Ca2Co3Cu (R-3m) by r2SCAN meta-GGA → mean atomic volume 16.0 Å3/atom